DFT results

a mean-field microkinetic model on RPBE//rev-vdW-DF2 (worse than guessing on published processes) gives thermally activated (plasma-free) ALD of CoSi on CoSi(100) exposing both Co and Si, half-cycles in the order Co(CH2CHCH2)(CO)3, Si2H6 (doses: 10 Pa for 2 s then 100 Pa for 10 s, with 5 s purges) (remark: this model missed its lab check; growth from the precursor alone may be false; the model has no sink for the precursor's carbon, so any that stays limits growth; no growth of CoSi, with solid C favoured; that may be false, as this functional puts deposition too far uphill; not yet steady) a net growth per cycle (GPC) of Co at 100 °C of 0.0060 atoms/nm² and a net growth per cycle (GPC) of Si at 100 °C of 0.012 atoms/nm². a mean-field microkinetic model on RPBE//rev-vdW-DF2 (worse than guessing on published processes) gives thermal ALD of CoSi2 on Si-terminated CoSi2(111) from Co(EtCp)2, then Si3H8 (doses: 10 Pa for 2 s then 100 Pa for 10 s, with 5 s purges) (remark: this model missed its lab check; growth from the precursor alone may be false; the model has no sink for the precursor's carbon, so any that stays limits growth; no growth of CoSi2; that may be false, as this functional puts deposition too far uphill) a net growth per cycle (GPC) of Co at 100 °C of 0.00 atoms/nm², a net growth per cycle (GPC) of Si at 100 °C of 0.00 atoms/nm², a net growth per cycle (GPC) of Co at 200 °C of 0.00 atoms/nm², a net growth per cycle (GPC) of Si at 200 °C of 0.00 atoms/nm², a net growth per cycle (GPC) of Co at 300 °C of 0.00 atoms/nm² and a net growth per cycle (GPC) of Si at 300 °C of 0.00 atoms/nm².